DFT results

compound & case & method & remark & result \\
\hline
one N atom replacing one O atom in a-InGaZnO4 at a reduced density of 5.24 g/cm³ & on O site, pre-defect bond distances to Ga/In/In = 1.87/2.11/2.15 Å, EC − EF = 0, w.r.t. ½N2 and ½O2 & HISS & a learned potential made the glass; not checked against measurements, and a related check on crystals missed; a single hole may be bound too weakly; one site in one model & formation energy in charge state 0 4.72 eV \\
Nb(CH3) adspecies on the Si termination of NbSi2(10-12) & - & r2SCAN+rVV10//rev-vdW-DF2 & the same calculation in rev-vdW-DF2 missed its lab check & formation energy relative to Nb(s), CH4(g) and H2(g) 0.13 eV \\
Mo2N(001) slab (β phase, Mo/N termination) with Mo(HBr)(NH2) adsorbed & - & rev-vdW-DF2 & this method missed its lab check & ΔE_form (ref. Mo(s), HBr(g), NH3(g), H2(g)) -0.16 eV \\
Al(CH3)3Br adsorbed on Al/Sc-terminated Al3Sc(111) & - & rev-vdW-DF2 & this method missed its lab check; an adsorbate has partly split & ΔE_form (ref. Al(s), HBr(g), CH4(g), H2(g)) -0.53 eV \\